First-principles data

With r2SCAN, we obtain for sodalite-type Li₄Al₃Ge₃O₁₂Br a nearest neighbours (Al–O) of 1.75 Å, a nearest neighbours (Ge–O) of 1.75 Å, a nearest neighbours (Li–O) of 2.00 Å and a nearest neighbours (Li–Br) of 2.68 Å.